Calculated properties

## a-SiO2 functionalized with OH at 4.1 groups/nm², Hf atom (in a molecule with no bond to the surface; bonded to O and 11 C) of intact adsorbed Hf(MeCp)2Me(OMe), 0.69 nm⁻² coverage
r²SCAN+rVV10 results
remark: one small patch, and a learned potential made the glass; the surface is metastable, as it has a lower form
hafnium–oxygen bond length: 2.01 Å
shortest Hf–C bond: 2.24 Å
maximum Hf–C bond length: 2.55 Å
z − z(top heavy atom of the adsorbate-free surface): 0.9 Å